Simulation summary

Crystal & Space group & System & Theory & Remark & Result \\
\hline
CoNi2Al3 & Cmmm & (100) surface, 4.0 Å film & GGA-PBE & - & near-Fermi-level density of states (DOS, window half-width ≈ 0.2 eV) 0.802 states/eV per atom \\
ordered Ta$_{0.5}$Nb$_{0.5}$N & No. 187 & (11$\bar{2}$0) surface, film 7.4 angstroms in thickness & DFT-LDA & - & near-Fermi-level density of states (DOS, window half-width ≈ 0.2 eV) 0.549 states/eV per atom \\
bismuth selenide Bi$_2$Se & No. 164 & (10$\bar{1}$0) surface, film 10.8 angstroms in thickness & GGA-PBEsol & doubtful & near-Fermi-level density of states (DOS, window half-width ≈ 0.2 eV) 0.253 states/eV per atom \\
Ta-W compound TaW & - & film with its surfaces parallel to the (100) planes, approximately 10 Å thick, with Ti on the outermost Ta sites & DFT-LDA & - & near-Fermi-level density of states (DOS, window half-width ≈ 0.2 eV) 1.230 states/eV per atom \\
C14 Be2V & P63/mmc & (10-10) surface, 3.8 Å film & GGA-PBEsol & - & near-Fermi-level density of states (DOS, window half-width ≈ 0.2 eV) 0.764 states/eV per atom \\
titanium vanadium oxide TiVO$_4$ & No. 65 & (100) surface, film 9.7 angstroms in thickness & r²SCAN & - & near-Fermi-level density of states (DOS, window half-width ≈ 0.2 eV) 0.198 states/eV per atom; spin polarisation in the vicinity of the Fermi level 99.24 %; highest spin moment of any atom 1.058 μB \\
BP & - & film with its surfaces parallel to the (110) planes, approximately 11 Å thick, with Sb on the outermost P sites & DFT-LDA & - & near-Fermi-level density of states (DOS, window half-width ≈ 0.2 eV) 0.164 states/eV per atom \\
IrNi2Au & Pmmm & (110) surface, 4.3 Å film & GGA-PBE & - & near-Fermi-level density of states (DOS, window half-width ≈ 0.2 eV) 1.280 states/eV per atom; spin polarisation in the vicinity of the Fermi level -36.06 %; highest spin moment of any atom 0.941 μB \\
lanthanum palladium germanide LaPd$_2$Ge$_2$ & No. 139 & (100) surface, film 8.7 angstroms in thickness & r²SCAN & - & near-Fermi-level density of states (DOS, window half-width ≈ 0.2 eV) 0.577 states/eV per atom \\
TaP & P-6m2 & (11-20) surface, 10.0 Å film & GGA-PBE & - & near-Fermi-level density of states (DOS, window half-width ≈ 0.2 eV) 0.509 states/eV per atom \\
CMoNTa & No. 156 & (11$\bar{2}$0) surface, film 7.3 angstroms in thickness & r²SCAN & - & near-Fermi-level density of states (DOS, window half-width ≈ 0.2 eV) 0.348 states/eV per atom \\
L12 Ni3Fe & Pm-3m & (111) surface, 8.2 Å film & revPBE & - & near-Fermi-level density of states (DOS, window half-width ≈ 0.2 eV) 0.844 states/eV per atom; spin polarisation in the vicinity of the Fermi level -68.97 %; highest spin moment of any atom 2.975 μB \\
hcp Cu & - & (0001) surface, film 8.2 angstroms in thickness & GGA-PBE & - & near-Fermi-level density of states (DOS, window half-width ≈ 0.2 eV) 0.363 states/eV per atom \\
Co-Ni-Al compound Co$_2$NiAl & No. 139 & (100) surface, film 7.1 angstroms in thickness & GGA-PBE & - & near-Fermi-level density of states (DOS, window half-width ≈ 0.2 eV) 1.278 states/eV per atom; spin polarisation in the vicinity of the Fermi level -67.22 %; highest spin moment of any atom 1.488 μB \\
Fe-Ru compound FeRu$_3$ & No. 194 & (0001) surface, film 6.2 angstroms in thickness & DFT-LDA & doubtful & near-Fermi-level density of states (DOS, window half-width ≈ 0.2 eV) 1.150 states/eV per atom \\
CoNi2Si6 & P-3m1 & (11-20) surface, 3.8 Å film & GGA-PBE & - & near-Fermi-level density of states (DOS, window half-width ≈ 0.2 eV) 0.439 states/eV per atom \\